Calculated properties

Compound; System; Method; Remark; Result
dehydrated a-SiO₂ (strained, exposed Si sites, 1.4 free OH nm⁻²); "surface Si atom (bonded to 4 O, and to S of the adsorbate; 1.5 Å below the adsorbate-free surface's top heavy atom) beside intact adsorbed PhSH, coverage 0.69 per nm²"; r²SCAN on r²SCAN+rVV10 geometries; "one small patch, and a learned potential made the glass; the surface is metastable, as it has a lower form"; "net Bader charge of the silicon atom in the ground state 3.16 e; final-state Bader charge of Si, including the core-hole charge 3.04 e"
H-terminated Si(100)-(2×1) (one H per dimer atom); "surface Si atom (bonded to H and 2 Si, and to Al of the adsorbate; 0.2 Å above the adsorbate-free surface's top heavy atom) beside reacted AlHMe2 (inserted into a surface Si-Si bond), coverage 0.85 per nm²"; r²SCAN on r²SCAN+rVV10 geometries; other products may be lower; "net Bader charge of the silicon atom in the ground state 0.28 e; final-state Bader charge of Si, including the core-hole charge -0.83 e"
adsorbate-free Ir (111) facet; "Si atom (in SiH; bonded to H, and to 3 Ir of the surface) of reacted SiH4 (split into SiH (on Ir) and 3 × H (on Ir)), coverage 0.98 per nm²"; r²SCAN on r²SCAN+rVV10 geometries; other products may be lower; "net Bader charge of the silicon atom in the ground state 2.03 e; final-state Bader charge of Si, including the core-hole charge 0.66 e; ΔN_Bader of the adsorbate (core-hole state minus ground state, overestimates charge transfer) 2.03"
β-Si₃N₄; complex of a P atom occupying a Si lattice site and a N vacancy (P_Si–V_N), charge +2, on the N site with 3 Si at 1.73 to 1.74 Å, atom: Si with 3 N at 1.70 to 1.73 Å, 1.8 Å from the defect; r2SCAN; the vacancy's electrons may be shared out unevenly; "net Bader charge on Si in the ground state 2.69 e; Si Bader charge variation ΔQ with respect to the perfect lattice -0.39 e"
amorphous Si2N2O with 1.7 NH2, 3.4 OH and 3.4 NH per nm²; "surface Si atom (bonded to 4 N; 2.6 Å below the surface's top heavy atom)"; r²SCAN on r²SCAN+rVV10 geometries; "one small patch, and a learned potential made the glass; the surface is metastable, as it has a lower form"; "net Bader charge of the silicon atom in the ground state 3.07 e; final-state Bader charge of Si, including the core-hole charge 3.02 e"
bare CoSi2(111), ending in a Si-Co-Si trilayer; "surface Si atom (bonded to 3 Co and Si, and to C of the adsorbate; level with the adsorbate-free surface's top heavy atom) beside intact adsorbed HCHO, coverage 0.91 per nm²"; r²SCAN on r²SCAN+rVV10 geometries; -; "net Bader charge of the silicon atom in the ground state 0.90 e; final-state Bader charge of Si, including the core-hole charge -0.09 e"
4H-SiC; interstitial F (Fᵢ), 4H polytype, charge -1; r2SCAN; -; "avg. Bader charge (3 Si sites, 1.9 Å from defect center) 2.75 e; avg. Bader charge (6 C sites, 2.3 Å from defect center) -2.68 e; avg. Bader charge (3 Si sites, 2.6 Å from defect center) 2.71 e; avg. Bader charge (3 Si sites, 3.6 Å from defect center) 2.74 e; avg. Bader charge (2 Si sites, 4.1 Å from defect center) 2.75 e"
clean NiSi(010) (Pnma setting, b the shortest axis); "surface Si atom (bonded to 4 Ni and Si, and to Si of the adsorbate; 0.1 Å above the adsorbate-free surface's top heavy atom) beside intact adsorbed SiHCl3, coverage 0.89 per nm²"; r²SCAN on r²SCAN+rVV10 geometries; "the thin slab distorts; the surface is metastable, as it has a lower form; at best metastable, as a reacted form is lower"; "net Bader charge of the silicon atom in the ground state 0.40 e; final-state Bader charge of Si, including the core-hole charge -0.65 e"